DFT-r2SCAN predicts that a (001) slab of Au2Y in I4/mmm, No. 139 (13.4 Å thick film) has a calculated band gap of 0.00 eV. HISS gives a 2D form of NiPt3O8 in R-3m, No. 166 (2-layer stack) a calculated band gap of 2.65 eV. BEEF-vdW gives a (010) slab of NbCuK2Se4 in Fddd, No. 70 (10.0 Å thick film) a calculated band gap of 0.89 eV. HISS gives a (100) film of Zn2InAl2 (about 10 Å thick (on the ordered crystal's own axes), with Mg for the outermost In) a calculated band gap of 0.00 eV. DFT-PBEsol gives a (101) slab of Cu2PSe4 in I-42m, No. 121 (14.5 Å thick film) a calculated band gap of 0.00 eV. DFT-HSE06 gives SnTi4N2O in P-6m2, No. 187 a calculated band gap of 0.00 eV. DFT (LDA) gives a (11-20) slab of Hg2Ca in P6/mmm, No. 191 (12.2 Å thick film) a calculated band gap of 0.00 eV. HSE12 predicts that a (010) slab of CaSr5O6 in C2/m, No. 12 (10.8 Å thick film) has a calculated band gap of 3.15 eV. DFT-HSE06 predicts that Ta2WMo8 in C2/m has a calculated band gap of 0.00 eV. DFT-PBEsol predicts that Al4AgCuCo2 in C222, No. 21 has a calculated band gap of 0.00 eV. HSE12 gives a (010) slab of BiCaS2Br in C2/m, No. 12 (4.0 Å thick film) a calculated band gap of 3.77 eV. N12-SX predicts that a (100) slab of PbCs2F2Cl2 in I4/mmm, No. 139 (9.7 Å thick film) has a calculated band gap of 4.84 eV. DFT-HSE06 gives a (11-20) slab of NiRu2Mo3 in P-6m2, No. 187 (8.2 Å thick film) a calculated band gap of 0.00 eV. N12-SX predicts that Mg2C3 (magnesium sesquicarbide) in C2/m, No. 12 has a calculated band gap of 2.29 eV. DFT-HSE06 gives the (11-20) surface of NaLiO2 in P63/mmc (4.9 Å film) a calculated band gap of 3.53 eV. r2SCAN0 gives Ga2ZnSe2S2 in P-42m, No. 111 a calculated band gap of 3.42 eV. DFT-r2SCAN gives RhRu4 in P-3m1, No. 164 a calculated band gap of 0.00 eV. WC gives Cs2InBr3Cl2 in Cm a calculated band gap of 2.74 eV. DFT-r2SCAN predicts that a (11-20) slab of GaIn3Te4 in R-3m, No. 166 (4.3 Å thick film) has a calculated band gap of 0.79 eV. DFT-PBEsol predicts that a (001) slab of CuCd2P2O8 in P-1, No. 2 (13.0 Å thick film) has a calculated band gap of 0.83 eV. DFT-HSE06 predicts that a (111) slab of MgBa2H6 in Fm-3m, No. 225 (13.8 Å thick film) has a calculated band gap of 3.56 eV. optB86b-vdW predicts that a (110) slab of IrRuO4 in I41md, No. 109 (4.5 Å thick film) has a calculated band gap of 0.00 eV. DFT-HSE06 gives a (110) slab of K3BAs2 in C2/c, No. 15 (12.6 Å thick film) a calculated band gap of 1.74 eV. BEEF-vdW predicts that PdPt5Te9S3 in Cm, No. 8 has a calculated band gap of 0.00 eV. HISS gives a (001) film of IrPt (about 8 Å thick, with Co for the outermost Ir) a calculated band gap of 0.00 eV. HISS predicts that a (110) slab of Bi3NaO4Br2 in Amm2, No. 38 (7.8 Å thick film) has a calculated band gap of 3.69 eV. DFT-r2SCAN gives PdLaSi in Fdd2, No. 43 a calculated band gap of 0.00 eV. DFT-HSE06 predicts that a (001) slab of NiBaGe (slab thickness of about 8 Å, surface indexed in the ordered cell) has a calculated band gap of 0.00 eV. MS-B86bl predicts that YBr3 (yttrium bromide) in R-3, No. 148 has a calculated band gap of 4.31 eV. DFT (LDA) predicts that a (10-10) slab of AlCoF6 in R-3, No. 148 (7.2 Å thick film) (remark: doubtful: the gap is so narrow that the bands may be crossed or inverted) has a calculated band gap of 0.04 eV. DFT-r2SCAN gives the (110) surface of TiNbMnRu in P4mm (6.4 Å film) (remark: doubtful) a calculated band gap of 0.00 eV. DFT-HSE06 gives AlPd3 in I4/mcm, No. 140 a calculated band gap of 0.00 eV.